When the aqueous oxidation of the Ge-H bond of GeH(SiH₃)₂-H (a SiGe cluster model) by H₂O₂ with NH₃ (3 extra explicit H2O, preassociated etchant at 1 mol/L, concerted oxidation) is calculated with PBE0-D3(BJ)/SMD//B3LYP-D4 (remark: this method missed its lab check; B3LYP-D4 and ωB97M-V disagree, so the saddle may be misplaced; ωB97M-V's barriers for Ge and SiGe are far above those from measured etch rates), the effective activation Gibbs energy at 25 °C (maximum rise above the lowest preceding minimum, reactants included) is 128.2 kJ mol⁻¹ and the log10 of the per-bond transition state theory rate in s⁻¹ at 25 °C with 1 M preformed etchant complex is -9.7.
We ran r²SCAN-D4/SMD//B3LYP-D4 on the aqueous cleavage of the Si-O bond of Si(OH)3-OH by acid hydrolysis with H3O⁺ (4 further explicit waters, etchant at 1 mol/L, an alternative to the lowest path found, associative path) (remark: this method missed its lab check; probably too high, as the hydronium must stay beside the bond) and found that its effective activation Gibbs energy at 25 °C (maximum rise above the lowest preceding minimum, reactants included) is 67.8 kJ mol⁻¹.
When Si-O scission by HF with H₃PO₄ (aqueous, SiO₂ modeled as the cluster Si(OSiH₃)(OH)₂-OH) (associative reaction path, 1 M etchant as a preformed complex, 3 added explicit waters) is calculated with LC-ωPBE-D3(BJ)/SMD//B3LYP-D4 (remark: this method missed its lab check), the effective activation Gibbs energy at 25 °C (maximum rise above the lowest preceding minimum, reactants included) is 58.2 kJ mol⁻¹ and the log10 of the per-bond transition state theory rate in s⁻¹ at 25 °C with 1 M preformed etchant complex is 2.6.
When the aqueous cleavage of the Si-B bond of SiF3-BH3⁻ (a cluster model of boron-doped silicon) by water (3 further explicit waters, in pure water, associative path) is calculated with DLPNO-CCSD(T)/CBS//B3LYP-D4 plus ωB97M-V/SMD solvation (remark: this method missed its lab check), the effective activation Gibbs energy at 25 °C (maximum rise above the lowest preceding minimum, reactants included) is 147.4 kJ mol⁻¹ and the log10 of the per-bond transition state theory rate in s⁻¹ at 25 °C in pure H2O is -13.0.
When the aqueous cleavage of the Nb-N bond of NbO(OH)2-NHNbO(OH)2 (a cluster model of the oxidised surface of a nitride of Nb) by acid hydrolysis with H3O⁺ (3 further explicit waters, etchant at 1 mol/L, hydrolysis) is calculated with ωB97M-V/SMD//B3LYP-D4 (remark: this method missed its lab check; the metal has fewer neighbors than in many solids, so may react far more easily than its film; the metal may hold too few waters; ωB97M-V's barriers on metals are below measured ones; forms with a further bridge, which can be much lower, were left out), the effective activation Gibbs energy at 25 °C (maximum rise above the lowest preceding minimum, reactants included) is 24.3 kJ mol⁻¹ and the log₁₀(k_TST/s⁻¹) per bond (25 °C, [etchant] = 1 M) is 8.5.
When the NH₃-facilitated splitting of the Si–N linkage of SiH(OH)₂-NHSiH₃ (a molecular model of silicon nitride) by water in aqueous media (extra explicit waters: 3, etchant: 1 M, mechanism: associative) is calculated with ωB97M-V/SMD//B3LYP-D4 (remark: this method missed its lab check; ωB97M-V's Si-N barriers are far below those from measured etch rates), the effective activation Gibbs energy at 25 °C (maximum rise above the lowest preceding minimum, reactants included) is 57.9 kJ mol⁻¹, the log₁₀(k_TST/s⁻¹) per bond (25 °C, [etchant] = 1 M) is 2.6 and the Eyring log(k2/M⁻¹ s⁻¹) per bond at 25 °C and infinite dilution is 2.6.
When the Si–Si bond-breaking reaction of HF₂⁻ with SiH₃-SiH₃, a cluster model for silicon, in water (4 additional explicit H₂O, etchant at 1 mol L⁻¹, alternative pathway (associative) rather than the lowest found) is calculated with DLPNO-CCSD(T)/CBS//B3LYP-D4 plus ωB97M-V/SMD solvation (remark: this method missed its lab check), the effective activation Gibbs energy at 25 °C (maximum rise above the lowest preceding minimum, reactants included) is 111.0 kJ mol⁻¹.
When H₃PO₄-mediated Zr–O bond scission in the ZrO₂ model cluster Zr(OH)₃-OZr(OH)₃ in water (3 additional explicit H₂O, etchant at 1 mol L⁻¹, path starting with binding of the new group at the metal center) is calculated with ωB97M-V/SMD//B3LYP-D4 (remark: this method missed its lab check; the metal has fewer neighbors than in many solids, so may react far more easily than its film; the metal may hold too few waters; ωB97M-V's barriers on metals are below measured ones; forms with a further bridge, which can be much lower, were left out), the ΔG‡(25 °C, largest rise from reactants or any earlier minimum, incl. off-path) is 54.5 kJ mol⁻¹ and the log₁₀(k_TST/s⁻¹) per bond (25 °C, [etchant] = 1 M) is 3.2.
We ran PBE0-D3(BJ)/SMD//B3LYP-D4 on the aqueous cleavage of the Si-Si bond of SiH(OSiH3)2-SiH3 (a cluster model of silicon's native oxide) by water (helped by NH3) (3 further explicit waters, etchant at 1 mol/L, associative path) (remark: this method missed its lab check) and found that its effective activation Gibbs energy at 25 °C (maximum rise above the lowest preceding minimum, reactants included) is 50.4 kJ mol⁻¹ and its log₁₀(k_TST/s⁻¹) per bond (25 °C, [etchant] = 1 M) is 4.0.
We ran ωB97M-V/C-PCM//B3LYP-D4 on the aqueous cleavage of the Si-O bond of Si(OSiH3)3-OH (a cluster model of SiO2) by water (helped by NH3) (3 further explicit waters, etchant at 1 mol/L, associative path) (remark: this method missed its lab check) and found that its effective activation Gibbs energy at 25 °C (maximum rise above the lowest preceding minimum, reactants included) is 62.8 kJ mol⁻¹ and its log₁₀(k_TST/s⁻¹) per bond (25 °C, [etchant] = 1 M) is 1.8.
When the aqueous cleavage of the Hf-O bond of Hf(OH)3-OHf(OH)3 (a cluster model of HfO2) by HF2⁻ (6 further explicit waters, etchant at 1 mol/L, a path on which the metal first binds the new group) is calculated with ωB97M-V/C-PCM//B3LYP-D4 (remark: this method missed its lab check; the metal has fewer neighbors than in many solids, so may react far more easily than its film; the metal may hold too few waters; ωB97M-V's barriers on metals are below measured ones; forms with a further bridge, which can be much lower, were left out), the effective activation Gibbs energy at 25 °C (maximum rise above the lowest preceding minimum, reactants included) is 58.8 kJ mol⁻¹ and the log₁₀(k_TST/s⁻¹) per bond (25 °C, [etchant] = 1 M) is 2.5.
When aq. H₂O₂ oxidation of In(OH)₂(H₂O)-PH₂ (In-P bond, InP cluster model) (etchant conc. 1 M, multistep oxidation, 0 extra explicit H2O) is calculated with r²SCAN-D4/SMD//B3LYP-D4 (remark: this method missed its lab check; B3LYP-D4 and ωB97M-V disagree, so the saddle may be misplaced; the metal has fewer neighbors than in many solids, so may react far more easily than its film; the metal may hold too few waters; ωB97M-V's barriers on metals are below measured ones), the effective activation Gibbs energy at 25 °C (maximum rise above the lowest preceding minimum, reactants included) is 92.1 kJ mol⁻¹ and the log₁₀(k_TST/s⁻¹) per bond (25 °C, [etchant] = 1 M) is -3.3.
When the aqueous cleavage of the Y-O bond of YF2(H2O)-OY(OH)2(H2O) (a cluster model of Y2O3) by HF2⁻ (3 further explicit waters, etchant at 1 mol/L, a path on which the metal first binds the new group) is calculated with LC-ωPBE-D3(BJ)/SMD//B3LYP-D4 (remark: this method missed its lab check; another path, with a much lower barrier, may be taken instead; the metal has fewer neighbors than in many solids, so may react far more easily than its film; the metal may hold too few waters; ωB97M-V's barriers on metals are below measured ones; forms with a further bridge, which can be much lower, were left out), the effective activation Gibbs energy at 25 °C (maximum rise above the lowest preceding minimum, reactants included) is 30.3 kJ mol⁻¹ and the log₁₀(k_TST/s⁻¹) per bond (25 °C, [etchant] = 1 M) is 7.5.
We ran r²SCAN-D4/SMD//B3LYP-D4 on the hydrolysis of the Ge-Ge bond in Ge(GeH₃)(OH)₂-GeH₃ (a cluster model of germanium) in aqueous solution (no additional explicit waters, 1 M etchant, direct pathway without adduct formation) (remark: this method missed its lab check; ωB97M-V's barriers for Ge and SiGe are far above those from measured etch rates) and found that its effective activation Gibbs energy at 25 °C (maximum rise above the lowest preceding minimum, reactants included) is 157.4 kJ mol⁻¹ and its log10 of the per-bond transition state theory rate in s⁻¹ at 25 °C in pure H2O is -14.8.
We ran ωB97M-V/SMD//B3LYP-D4 on Si(OSiH₃)(SiH₃)₂-H + NH₂O⁻ (Si-H cleavage in water, Si native oxide cluster model) (extra explicit waters: 3, etchant: 1 M, mechanism: associative) (remark: this method missed its lab check) and found that its effective activation Gibbs energy at 25 °C (maximum rise above the lowest preceding minimum, reactants included) is 72.9 kJ mol⁻¹, its log₁₀(k_TST/s⁻¹) per bond (25 °C, [etchant] = 1 M) is 0.0 and its Eyring log(k2/M⁻¹ s⁻¹) per bond at 25 °C and infinite dilution is 4.7.
When the aqueous cleavage of the Si-H bond of SiH(GeH3)(OH)-H (a cluster model of SiGe) by water (3 further explicit waters, in pure water, an alternative to the lowest path found, direct path with no adduct) is calculated with ωB97M-V/C-PCM//B3LYP-D4 (remark: this method missed its lab check), the effective activation Gibbs energy at 25 °C (maximum rise above the lowest preceding minimum, reactants included) is 118.0 kJ mol⁻¹.